SiP2O7 in P63/m, started as P63
functional: MACE-MPA-0+D3(BJ) (machine-learned potential)
formation energy per atom: -2.5 eV/atom